Computed values

Formula  System  Theory  Remark  Result
wurtzite ZnO doped with 25% Ca on the cation sites  (0001) film at +3% biaxial strain, one quasi-random Zn36Ca12O48 cell, single domain  GGA-PBEsol  not checked against measurements  piezoelectric coefficient e33 2.02 C/m2; piezoelectric coefficient e31 -0.40 C/m2; piezoelectric coefficient e15 -0.29 C/m2; effective thin-film piezoelectric coefficient e31,f -1.96 C/m2
cation–anion codoped Pca2₁ ZrO2 (Al on 3.12% of cation sites, Cl on 1.56% of anion sites)  stress-free, one quasi-random Zr31AlO63Cl cell, single domain, axis 1 the long one and 3 along the polarization as counted from fluorite  r²SCAN+rVV10  not checked against measurements  piezoelectric coefficient e33 -1.82 C/m2; piezoelectric coefficient e31 -2.04 C/m2; piezoelectric coefficient e32 -2.08 C/m2; piezoelectric coefficient e15 -0.33 C/m2; piezoelectric coefficient e24 0.68 C/m2
phosphorus-substituted GaN in the wurtzite structure at an anion-site concentration of 2.08%  stress-free, Ga48PN47 cell, single domain  GGA-PBEsol  not checked against measurements  piezoelectric coefficient e33 0.71 C/m2; piezoelectric coefficient e31 -0.41 C/m2; piezoelectric coefficient e15 -0.28 C/m2; effective thin-film piezoelectric coefficient e31,f -0.58 C/m2
cation–anion codoped Pca2₁ ZrO2 (Sc on 3.12% of cation sites, H on 1.56% of anion sites)  stress-free, one quasi-random Zr31ScO63H cell, single domain, axis 1 the long one and 3 along the polarization as counted from fluorite  r²SCAN+rVV10  not checked against measurements  piezoelectric coefficient e33 -1.56 C/m2; piezoelectric coefficient e31 -1.59 C/m2; piezoelectric coefficient e32 -1.84 C/m2; piezoelectric coefficient e15 -0.25 C/m2; piezoelectric coefficient e24 0.69 C/m2
polar orthorhombic (Pca21) HfO2 with Y on 6.25% of the cation sites, Ce on 3.12% of the cation sites and compensating vacancies on 1.56% of the O sites  stress-free, one quasi-random Hf29Y2CeO63 cell, single domain, axis 1 the long one and 3 along the polarization as counted from fluorite  HSE  not checked against measurements  piezoelectric coefficient e33 -1.18 C/m2; piezoelectric coefficient e31 -1.55 C/m2; piezoelectric coefficient e32 -1.34 C/m2; piezoelectric coefficient e15 -0.22 C/m2; piezoelectric coefficient e24 0.53 C/m2
ZrO2 (polar orthorhombic Pca2₁) doped with Ho on 6.25% of the cation sublattice and charge-balanced by vacancies on 1.56% of O sites  stress-free, one quasi-random Zr30Ho2O63 cell, single domain, axis 1 the long one and 3 along the polarization as counted from fluorite  GGA-PBEsol  not checked against measurements  piezoelectric coefficient e33 -1.40 C/m2; piezoelectric coefficient e31 -1.15 C/m2; piezoelectric coefficient e32 -1.66 C/m2; piezoelectric coefficient e15 -0.18 C/m2; piezoelectric coefficient e24 0.76 C/m2
polar orthorhombic (Pca21) Hf0.5Zr0.5O2 with Sr on 6.25% of the cation sites and Ta on 12.5% of the cation sites  stress-free, one quasi-random Hf13Zr13Ta4Sr2O64 cell, single domain, axis 1 the long one and 3 along the polarization as counted from fluorite  LDA  not checked against measurements  piezoelectric coefficient e33 -1.22 C/m2; piezoelectric coefficient e31 -1.30 C/m2; piezoelectric coefficient e32 -1.74 C/m2; piezoelectric coefficient e15 -0.03 C/m2; piezoelectric coefficient e24 0.99 C/m2
Sr/Zr co-substituted wurtzite GaN with cation-site fractions of 8.33% Sr and 8.33% Zr  stress-free, one quasi-random Ga40Sr4Zr4N48 cell, single domain  r²SCAN  not checked against measurements  piezoelectric coefficient e33 0.86 C/m2; piezoelectric coefficient e31 -0.40 C/m2; piezoelectric coefficient e15 -0.31 C/m2; effective thin-film piezoelectric coefficient e31,f -0.70 C/m2